{"compound": "O vacancy next to 2 substitutional N on 2 neighboring O sites, near the interface of amorphous La2O3 on amorphous SiO2", "system": "1.8 Å into the a-La2O3 from interface 1", "method": "HISS", "remark": "one site in one model; the defect moves or rebonds away from this site; a lower structure may be missing; involves a charge at which two N have bonded as N2 or its anion; includes a wider rearrangement of the stack; an unsure charge correction; not checked against measurements", "energy of the passivating reaction with atom exchange against N2 and O2 molecules (negative when exothermic), Fermi level mid-gap in amorphous La2O3 [eV]": 6.54}